* α-USrO4: DFT (r2SCAN) vibrational free energy (50 K) 59 meV/atom, vibrational free energy (100 K) 58 meV/atom, vibrational free energy (200 K) 48 meV/atom, vibrational free energy (298 K) 29 meV/atom, vibrational free energy (600 K) -64 meV/atom, vibrational free energy (1000 K) -243 meV/atom
* orthorhombic Y5Ge4 (space group Cmce): DFT (r2SCAN) vibrational free energy (50 K) 25 meV/atom, vibrational free energy (100 K) 20 meV/atom, vibrational free energy (200 K) -1 meV/atom, vibrational free energy (298 K) -34 meV/atom, vibrational free energy (600 K) -180 meV/atom, vibrational free energy (1000 K) -433 meV/atom
* Mg2In2Se4S (space group P-3m1): r2SCAN+rVV10 vibrational free energy (50 K) 28 meV/atom, vibrational free energy (100 K) 23 meV/atom, vibrational free energy (200 K) 2 meV/atom, vibrational free energy (298 K) -31 meV/atom, vibrational free energy (600 K) -174 meV/atom, vibrational free energy (1000 K) -424 meV/atom
* orthorhombic AgBF4 (space group Pnma): DFT (r2SCAN) vibrational free energy (50 K) 72 meV/atom, vibrational free energy (100 K) 67 meV/atom, vibrational free energy (200 K) 51 meV/atom, vibrational free energy (298 K) 26 meV/atom, vibrational free energy (600 K) -83 meV/atom, vibrational free energy (1000 K) -281 meV/atom
* monoclinic Ag3Na2Cl8 (space group C2/m): r2SCAN+rVV10 vibrational free energy (50 K) 24 meV/atom, vibrational free energy (100 K) 18 meV/atom, vibrational free energy (200 K) -7 meV/atom, vibrational free energy (298 K) -43 meV/atom, vibrational free energy (600 K) -198 meV/atom, vibrational free energy (1000 K) -464 meV/atom
* monoclinic CuBiSrOSe2 (space group P21/m): DFT (r2SCAN) vibrational free energy (50 K) 28 meV/atom, vibrational free energy (100 K) 22 meV/atom, vibrational free energy (200 K) -3 meV/atom, vibrational free energy (298 K) -38 meV/atom, vibrational free energy (600 K) -189 meV/atom, vibrational free energy (1000 K) -449 meV/atom
* L21 TiRu2Ge: DFT (r2SCAN) vibrational free energy (50 K) 39 meV/atom, vibrational free energy (100 K) 37 meV/atom, vibrational free energy (200 K) 24 meV/atom, vibrational free energy (298 K) 1 meV/atom, vibrational free energy (600 K) -112 meV/atom, vibrational free energy (1000 K) -321 meV/atom
* orthorhombic Tb2BaS4 (space group Pnma): r2SCAN+rVV10 vibrational free energy (50 K) 31 meV/atom, vibrational free energy (100 K) 27 meV/atom, vibrational free energy (200 K) 8 meV/atom, vibrational free energy (298 K) -22 meV/atom, vibrational free energy (600 K) -156 meV/atom, vibrational free energy (1000 K) -394 meV/atom
* orthorhombic TlP5 (space group Pmc21): DFT (r2SCAN) vibrational free energy (50 K) 44 meV/atom, vibrational free energy (100 K) 39 meV/atom, vibrational free energy (200 K) 21 meV/atom, vibrational free energy (298 K) -7 meV/atom, vibrational free energy (600 K) -132 meV/atom, vibrational free energy (1000 K) -355 meV/atom
* monoclinic V2SnCaO8 (space group C2/m): DFT (r2SCAN) vibrational free energy (50 K) 74 meV/atom, vibrational free energy (100 K) 73 meV/atom, vibrational free energy (200 K) 63 meV/atom, vibrational free energy (298 K) 47 meV/atom, vibrational free energy (600 K) -37 meV/atom, vibrational free energy (1000 K) -203 meV/atom
* orthorhombic Na2S·5H2O (space group Cmcm): r2SCAN+rVV10 vibrational free energy (50 K) 194 meV/atom, vibrational free energy (100 K) 192 meV/atom, vibrational free energy (200 K) 185 meV/atom, vibrational free energy (298 K) 172 meV/atom, vibrational free energy (600 K) 106 meV/atom, vibrational free energy (1000 K) -22 meV/atom
* triclinic ordered Ba1.5Sr0.5CaWO6 (space group P1): DFT (r2SCAN) vibrational free energy (50 K) 55 meV/atom, vibrational free energy (100 K) 53 meV/atom, vibrational free energy (200 K) 39 meV/atom, vibrational free energy (298 K) 17 meV/atom, vibrational free energy (600 K) -88 meV/atom, vibrational free energy (1000 K) -284 meV/atom